{"formula": "gaseous PdCl", "case": "name: palladium monochloride", "xc": "ωB97X-D3(BJ)", "zero-point energy EZP [eV]": 0.022, "harmonic vibrational frequency [cm-1]": 359}
{"formula": "gaseous Zr(NEtMe)4", "case": "name: tetrakis(ethylmethylamido)zirconium (TEMAZ)", "xc": "ωB97X-D3(BJ)", "zero-point energy EZP [eV]": 12.036}
{"formula": "gaseous Zn(CH2SiMe3)Cl⁺", "case": "doublet, cation of: chloro(trimethylsilylmethyl)zinc", "xc": "ωB97X-D3(BJ)", "zero-point energy EZP [eV]": 3.742}
{"formula": "gaseous GeCl2(NCMe)⁻", "case": "doublet, in loosely held pieces, anion of: (acetonitrile)dichlorogermanium", "xc": "ωB97X-D3(BJ)", "zero-point energy EZP [eV]": 1.307}